HfGeSi2O8 [I-4m2] was studied in SevenNet-0+D3(BJ) (machine-learned potential), where its lowest optical phonon frequency at Γ (imaginary shown as negative) equals -111.4 1/cm.
triclinic LuAg2GaO4 [P1] was studied in DFT (PBE), where its mass per unit volume equals 7.700 g/cm^3, its mean nearest-neighbour (NN) spacing equals 2.074 Å, its unit-cell edge length a equals 6.487 Å, its lattice parameter b equals 6.523 Å and its c equals 8.516 Å.
rhombohedral CoNiGe4 [R-3m] was studied in PW91, where its average DOS within approximately ±0.2 eV of the Fermi level equals 0.337 states/eV per atom.
Within rev-vdW-DF2, monoclinic SnReSe4 [P2/m] is found to have a mass per unit volume of 7.394 g/cm^3, a mean nearest-neighbour (NN) spacing of 2.556 Å, a unit-cell edge length a of 5.574 Å, a lattice parameter b of 3.630 Å, a c of 6.898 Å and a conventional-cell β of 92.86 °.
Na6AsPO8 [P23] was studied in DFT-LDA, where its calculated minimum direct band gap equals 3.208 eV.
rhombohedral Ga5AlN6 [R3] (uniaxial strain ε = -1.6% along [0001]) was studied in HSE06@PBE, where its calculated Eg equals 3.38 eV.
MnFe4Pt2Ni3 [P4mm] was studied in DFT (PBE), where its atomic volume equals 12.7 Å³ per atom.
Within LDA (VWN), tetragonal NbCrCSi [P4/mmm] is found to have a magnetization M of 0.36 Bohr magnetons per atom.
Within DFT (PBEsol), trigonal ZrWMo4N6 [P3m1] (uniaxial strain ε = +3% along [1-100]) is found to have an atomic volume of 10.3 Å³ per atom.
Within DFT (PBEsol), Ta4Co7Cu [C2/m] is found to have a shortest Cu nearest-neighbour distance of 2.352 Å and a first-shell Cu bond distance (max.) of 2.364 Å.
tetragonal LaMnAsBi [I4/mmm] was studied in DFT (PBEsol), where its magnetization M equals 0.00 Bohr magnetons per atom.
trigonal VMoSe3Te [P3m1] was studied in DFT (r2SCAN), where its calculated Eg equals 0.00 eV.
Within DFT (PBEsol), Cs2Tl2I3Cl3 [R3m] (-0.5% biaxial strain in the (0001) plane) is found to have a direction-averaged hole mass mh (harmonic mean) of 0.655 m₀, a strain energy of 0.198 meV atom⁻¹ and a mean in-plane normal stress in the tension-positive convention of -0.113 GPa.
tetragonal Ba2ScNbO6 [P4/mmm] was studied in DFT (PBE), where its atomic volume equals 14.3 Å³ per atom.
Within rigid-ion Morse (force field), monoclinic Sr2ZrSnO6 [C2/m] (-0.75% (001) biaxial strain) is found to have a strain energy of 1.342 meV atom⁻¹ and a mean in-plane normal stress in the tension-positive convention of -2.101 GPa.
orthorhombic Pd2SnGe [Pmn2_1] (-3% strain along the [100] axis, no transverse cell relaxation) was studied in rVV10, where its calculated Eg equals 0.00 eV.
Ge4SSeTe2 [Cm] was studied in MACE-MPA-0 (machine-learned potential) (remark: doubtful: it includes the strain energy of another functional's geometry), where its formation enthalpy equals -0.13 eV per atom.
Within PBE+D3(BJ), trigonal VPt2Se4Te2 [P-3m1] (+1% (0001) biaxial strain) is found to have a unit-cell edge length a of 3.848 Å, a c of 15.28 Å, a mass per unit volume of 8.580 g/cm^3, a mean nearest-neighbour (NN) spacing of 2.589 Å, a shortest Te nearest-neighbour distance of 2.624 Å and a first-shell Te bond distance (max.) of 2.624 Å.
Within DFT (r2SCAN), Sr2Ca2As2O [Cmm2] is found to have a first-shell Sr bond distance (max.) of 2.752 Å.
Within DFT (PBEsol), monoclinic Ge3Si3N8 [C2] (-1.6% (001) biaxial strain) is found to have a unit-cell edge length a of 9.219 Å, a lattice parameter b of 6.535 Å, a c of 6.555 Å, a mass per unit volume of 4.816 g/cm^3, a mean nearest-neighbour (NN) spacing of 1.751 Å and a shortest N nearest-neighbour distance of 1.723 Å.
rhombohedral Bi3SbS6 [R-3m] was studied in PBE+D3(BJ), where its atomic volume equals 25.0 Å³ per atom.
Within DFT (PBEsol), Ti2SeS [Imm2] is found to have a formation enthalpy of -1.41 eV per atom.
Within SevenNet-0 (machine-learned potential), WMoO6 [P21] (+2.25% uniaxial strain along [100]) is found to have an atomic volume of 14.6 Å³ per atom.
Within DFT (PBE), orthorhombic CaVO2Se [Amm2] is found to have a calculated Eg of 0.00 eV.
Within PET-OMat-S (machine-learned potential), rhombohedral Li2MgMnPd4 [R-3m] is found to have an atomic volume of 14.6 Å³ per atom.
rhombohedral B6Sb [R-3m] was studied in GLLB-SC, where its me* equals 0.22 m₀.
HfRh3 [Pm-3m] (-3.6% biaxial strain in the (001) plane) was studied in rev-vdW-DF2, where its average DOS within approximately ±0.2 eV of the Fermi level equals 0.868 states/eV per atom, its Fermi velocity averaged over the Fermi surface equals 4.470 10⁵ m/s, its strain energy equals 45.69 meV atom⁻¹ and its mean in-plane normal stress in the tension-positive convention equals -14.15 GPa.
In experiments on unstrained CuAlSe2 (chalcopyrite, I-42d), the band gap is 2.67 eV (298 K). chalcopyrite copper aluminum diselenide [I-42d] (+1.5% (001) biaxial strain) was studied in hybrid DFT (HSE06), where its calculated Eg equals 2.20 eV.
Within Stillinger-Weber (force field), trigonal HgZnS2 [P3m1] (remark: without LO-TO splitting) is found to have a maximum zone-center phonon frequency (no LO-TO splitting) of 451 1/cm.
Within vdW-DF2, hexagonal WC (tungsten carbide) [P6_3mc] is found to have an average DOS within approximately ±0.4 eV of the Fermi level of 0.555 states/eV per atom.
Within DFT (PBEsol), orthorhombic Mg2YB6 [Cmmm] is found to have a formation enthalpy of -0.30 eV per atom.
tetragonal Hf2N (dihafnium nitride) [P4_2/mnm] (biaxially strained by +2.4% in the (110) plane, cell otherwise fixed) was studied in DFT (PBEsol), where its average DOS within approximately ±0.2 eV of the Fermi level equals 0.438 states/eV per atom, its strain energy equals 26.01 meV atom⁻¹ and its mean in-plane normal stress in the tension-positive convention equals 11.04 GPa.